First-principles data

Task: estimate the DFT-r2SCAN result for tetragonal WTaN [#129].
Answer: magnetic moment per atom 0.00 μ_B/atom

Q: What does DFT-r2SCAN give for Ca11LaYPd11F72 [P1]?
A: The magnetic moment per atom is 0.00 μ_B/atom.